With r²SCAN, we obtain for La6MgSi2 (Immm) a bulk modulus of 38 GPa. Calculations on a Ga2Mn4Tc3(001) slab (P-1) with r²SCAN (remark: perhaps lowered by a distortion) yield a specific surface energy of 2.20 J/m2.